DFT results

| Formula | Symmetry | Case | Theory | Remark | Result |
|---|---|---|---|---|---|
| CuLuOTe | No. 129 | - | GGA-PBEsol | - | cell volume per atom 17.4 Å³ per atom |
| Hf2ZrInC | P4/mmm | - | HSE | - | near-Fermi-level density of states (DOS, window half-width ≈ 0.2 eV) 0.381 states/eV per atom |
| LaSe$_2$ | No. 71 | +2.25% biaxial strain in the (010) plane | r2SCAN+D3(BJ)-ATM | - | low-frequency dielectric constant 15.9 |
| Sn2O3 | R-3 | +2.4% biaxial strain in the (0001) plane, other dimensions held | HSE | - | calculated band gap 3.23 eV |
| L12 Pt3Ag | Pm-3m | -1% uniaxial strain along [110] | optB86b-vdW | - | ⟨v$_F$⟩ 4.183 10⁵ m/s; energy difference ΔE with respect to the unstrained lattice 0.927 meV per atom; longitudinal stress in uniaxial tension (+) or compression (−) -1.939 GPa |
| brownmillerite In$_2$Sr$_2$O$_5$ | No. 46 | +2.4% biaxial strain in the (100) plane | r²SCAN | - | low-frequency dielectric constant 13.8 |
| WC-type ZrS | P-6m2 | -1% biaxial strain in the (10-10) plane | HISS | - | minimum optical phonon frequency ω$_{min}$ at the Γ point (imaginary modes negative) 340.6 cm^-1 |
| AgCu$_2$Gd$_3$O$_6$ | No. 12 | - | PBEsol+SOC | - | net magnetic moment μ 1.74 Bohr magnetons per atom |
| ZnNaCsS$_2$ | No. 15 | - | r²SCAN | - | cell volume per atom 26.3 Å³ per atom |
| AuCdSr$_2$ | No. 38 | on the lattice of Sr2MgAu | HSEsol | - | near-Fermi-level density of states (DOS, window half-width ≈ 0.2 eV) 0.610 states/eV per atom; ⟨v$_F$⟩ 4.684 10⁵ m/s |
| AgPtScMg | No. 216 | - | PET-OMAD-S (machine-learned potential) | - | G$_H$ 36.47 GPa; modulus of elasticity (Hill average) 98.23 GPa; C$_{11}$ 132.2 GPa; C$_{12}$ 94.18 GPa; C$_{44}$ 56.32 GPa; Poisson's ratio (Hill) 0.347 |
| 8H-SiC | - | +1.5% uniaxial strain along [1-100] | DFT-LDA | - | energy difference ΔE with respect to the unstrained lattice 3.009 meV per atom; longitudinal stress in uniaxial tension (+) or compression (−) 7.035 GPa |
| In2SnSe | I-42d | - | r²SCAN | - | formation energy from the elements -0.31 eV atom⁻¹ |
| InSbTeO$_6$ | No. 149 | - | r2SCAN0 | - | calculated band gap 2.92 eV |
| WMoGe$_4$ | No. 65 | - | GGA-PBEsol | without LO-TO splitting | highest-frequency Γ mode without LO–TO splitting 271 cm^-1 |
| La$_3$SbBiAs | No. 15 | - | HISS | - | calculated band gap 0.00 eV |
| Ti$_5$HfC$_3$ | No. 157 | - | HSE | - | minimum optical phonon frequency ω$_{min}$ at the Γ point (imaginary modes negative) 171.1 cm^-1 |
| Al$_4$InP$_5$ | No. 44 | - | GGA-PBEsol | - | K$_0$ 83 GPa |
| PtRuMoW | No. 40 | - | GGA-PBEsol | - | formation energy from the elements -0.02 eV atom⁻¹ |
| NbWSiC3 | P3m1 | +0.8% biaxial strain in the (10-10) plane | r²SCAN | - | near-Fermi-level density of states (DOS, window half-width ≈ 0.2 eV) 0.408 states/eV per atom; energy difference ΔE with respect to the unstrained lattice 2.222 meV per atom; avg. in-plane stress (+ = tension) 3.574 GPa |
| FeMnCo$_2$ | No. 123 | - | MEAM (force field) | - | highest Γ-point phonon frequency of the simulation cell 313.9 cm^-1; mixing energy relative to CoFe and CoMn in the Pm-3m structure -12.65 meV per atom |
| AlInGaBAs4 | Pm | - | HSEsol | - | effective mass of electrons 0.21 m₀ |
| NiZrSi | No. 74 | - | HSE | - | formation energy from the elements -0.73 eV atom⁻¹ |
| Sn$_2$PtSrSi | No. 107 | - | r²SCAN | - | minimum optical phonon frequency ω$_{min}$ at the Γ point (imaginary modes negative) 83.24 cm^-1 |